formula & symmetry & case & method & remark & result \\
\hline
Ga1 In5 Sb6 & P-4m2 & - & r2SCAN meta-GGA & - & lowest optical phonon at the zone centre (negative if imaginary) 32.34 cm⁻¹; mean lattice thermal conductivity at 300 K 10.50 W/(m K); lattice thermal conductivity across the c axis at 300 K 11.40 W/(m K); mean lattice thermal conductivity at 300 K with a single isotope of each element 10.57 W/(m K) \\
Ag1 In1 Mg1 Se3 & Cm & - & TASK & doubtful & hole mass (harmonic mean over directions) 0.929 m_e \\
Al2 As3 Ga1 & R3 & - & rev-vdW-DF2 & - & mean electron effective mass 0.10 electron masses \\
Bi2 O4 Sr1 & C2/m & under biaxial strain of +1.5% in the (100) plane, other dimensions fixed & HSE06+D3(BJ) & - & computed band gap 3.75 eV \\
Hg3 S3 Te1 Zn1 & Pm & - & r2SCAN meta-GGA & doubtful: the gap is so narrow that the bands may be crossed or inverted & computed smallest direct gap 0.037 eV \\
Ag2 Ga2 S3 Te1 & P3m1 & fixed In2Ga2S3Te cell & HISS+SOC & - & computed band gap 0.00 eV \\
Cd3 Mg1 Se3 Te1 & P3m1 & - & PET-MAD-S 1.6 (machine-learned potential) & - & shear modulus (Hill average) 13.05 GPa; Young's modulus (Hill average) 35.62 GPa; elastic constant C11 63.82 GPa; elastic constant C12 35.29 GPa; elastic constant C13 30.91 GPa; elastic constant C33 72.48 GPa \\
Ca1 Pb1 Sn2 Te4 & P2/m & - & HSE06 hybrid DFT & - & computed smallest direct gap 0.894 eV \\